Computed values

orthorhombic intermetallic CrCo7Rh (space group Imm2) was studied in DFT (r2SCAN) (remark: doubtful: the cells may be in different spin or electronic states, so their differences needn't come from the stated change), where its energy of formation equals 0.06 eV per atom. A neutral Co vacancy (site 1 of 3) in Co5PdNi6 (space group Cmmm) (36-atom cell, from the pure elements) was studied in PET-OMat-S (machine-learned potential), where its defect formation energy equals 1.62 eV. Within DFT-PBEsol, Zn substituting for Pt in Fe2PtPd (space group P2/m) (1 in 8) is found to have a density of states within about 0.4 eV of the Fermi level of 0.743 states/eV per atom, a spin polarisation near the Fermi level of -46.31 %, a net spin moment of the cell of 50.65 μB and a largest spin moment on one atom of 2.896 μB. Hf2NiSi3 (space group Fmmm) was studied in N12, where its density of states within about 0.4 eV of the Fermi level equals 0.264 states/eV per atom. A neutral Si interstitial in SnSi4 (space group Cm) (30-atom cell) was studied in DFT (r2SCAN), where its largest shift of a host atom equals 2.356 Å. The neutral zirconium self-interstitial in hexagonal zirconium tin telluride Zr3SnTe8 (space group P6_3mc) (24-atom supercell, referenced to the pure elements) was studied in DFT (r2SCAN) (remark: doubtful: it includes the strain energy of another functional's geometry), where its defect formation energy equals -2.74 eV. Within DFT (r2SCAN), monoclinic nickel gallium phosphide Ni2GaP(010) surface (space group P2_1/c) (thickness t = 8.4 Å) is found to have a surface energy of 1.39 J/m². Within OFR2, monoclinic palladium gold telluride Pd8Au2Te(110) surface (space group C2/m) (thickness t = 7.8 Å) (remark: doubtful: it includes the strain energy of another functional's geometry) is found to have a surface energy of 1.54 J/m². Within DFT (r2SCAN), a neutral sulfur vacancy (site 3 of 7) in rhombohedral cadmium mercury zinc sulfide Cd3HgZn3S7 (space group R3m) (supercell of 42 atoms) is found to have a mean outward shift of the defect site's first shell of neighbours of -0.430 Å and a largest shift of a host atom of 1.159 Å. cubic intermetallic Ti3In(110) surface (space group Fm-3m) (thickness t = 6.9 Å) was studied in v2-sregTM (remark: doubtful: the cell's symmetry or starting geometry may have kept it from a lower structure), where its largest spin moment on one atom equals 1.197 μB. Within hybrid DFT (HSE06), the (100) surface of Ruddlesden-Popper Ba2SnO4 (space group I4/mmm) (8.3 Å film) is found to have an electron affinity of 1.38 eV. rhombohedral intermetallic Ta7Rh6(10-11) surface (space group R-3m) (thickness t = 4.4 Å) was studied in DFT (r2SCAN), where its surface energy equals 2.79 J/m². A neutral carbon interstitial in monoclinic intermetallic W5Mo7 (space group P2/m) (supercell of 24 atoms) was studied in vdW-DF-cx, where its density of states within about 0.4 eV of the Fermi level equals 0.627 states/eV per atom. Within hybrid DFT (HSE06), hexagonal intermetallic Y2RhGa3 (space group P6_3/mmc) is found to have a calculated band gap of 0.00 eV. tetragonal intermetallic Y3Pt2Ni (space group P4/mmm) was studied in DFT-PBEsol, where its bulk modulus equals 112 GPa. Within DFT (r2SCAN), a neutral indium vacancy in cubic intermetallic ZrCoZnIn (space group F-43m) (supercell of 32 atoms) is found to have a density of states within about 0.4 eV of the Fermi level of 0.759 states/eV per atom.